Calculated properties

Task: estimate the PBEsol ΔSCF on r2SCAN+rVV10 geometries result for a surface Ti atom (bonded to 5 N, and to N of the adsorbate; level with the adsorbate-free surface's top heavy atom; one of 3 alike) beside reacted Sn(NMe2)4 (split into C6H18N3Sn (on Ti) and C2H6N (on Ti)) on bare (100) face of TiN (at a coverage of 0.86/nm²) (remark: its lab check passed, but had no case like this; its calibration, in a metal, may not carry over; other products may be lower).
Answer: Ti 2p3/2 XPS peak position on a Fermi-referenced binding-energy scale calibrated with one measured line 455.02 eV

Task: estimate the r2SCAN ΔSCF on r2SCAN+rVV10 geometries result for a surface Ti atom (bonded to 8 Si, and to I of the adsorbate; level with the adsorbate-free surface's top heavy atom; one of 2 alike) beside intact adsorbed SiH2I2 on bare C54-TiSi2(001) (coverage 0.64 per nm²) (remark: its lab check passed, but had no case like this; the thin slab distorts; the surface is metastable, as it has a lower form; its calibration, in a metal, may not carry over; at best metastable, as a reacted form is lower).
Answer: Ti 2p3/2 XPS peak position on a Fermi-referenced binding-energy scale calibrated with one measured line 453.84 eV